Simulation summary

According to r²SCAN, tetragonal Sc₂PdCu in P4/mmm, tetragonal has a ΔH_f of -0.6 eV per atom.
At the MACE-MPA-0 (machine-learned potential) level, Mg2Zn2S3Te in P3m1 (remark: without LO-TO splitting) shows a maximum zone-center phonon frequency (no LO-TO splitting) of 352 cm^-1.
According to r²SCAN, CuAgCdSiTe4 in I-4 has a ΔH_f of -0.2 eV per atom.
According to GGA-PBEsol, chalcopyrite copper gallium ditelluride (under uniaxial strain of -1.5% in the [110] direction) (remark: without LO-TO splitting) has a maximum zone-center phonon frequency (no LO-TO splitting) of 208 cm^-1.